an independent-particle absorption spectrum (r²SCAN, shifted to HSE06's gap) run on KICl2 in R-3m finished: electronic contribution to the relative permittivity at the independent-particle level = 3.62, polarization-dependent absorption edge shift = 0.00 eV, calculated blueshift of the optical absorption onset from the electronic band gap = 0.33 eV
r²SCAN with independent particles and HSE06's gap run on Rb2TeO3 in P-3 finished: electronic contribution to the relative permittivity at the independent-particle level = 2.90, Abbe number (νd) = 30.4, polarization-dependent absorption edge shift = 0.21 eV, linear absorption coefficient at a wavelength of 589 nm = 0.00 per μm
r²SCAN+rVV10 with independent particles and HSE06's gap run on TaI2Cl2 in Immm finished: electronic contribution to the relative permittivity at the independent-particle level = 5.73, theoretical maximum solar cell efficiency for a film 500 nm thick = 12.3 %, linear absorption coefficient at a wavelength of 589 nm = 0.44 per μm
r²SCAN+rVV10 with independent particles and HSE06's gap run on ordered CaHf0.5Ti0.5N2 in Pmm2 finished: electronic contribution to the relative permittivity at the independent-particle level = 6.30, polarization-dependent absorption edge shift = 1.19 eV, theoretical maximum solar cell efficiency for a film 500 nm thick = 18.7 %, linear absorption coefficient at a wavelength of 589 nm = 0.00 per μm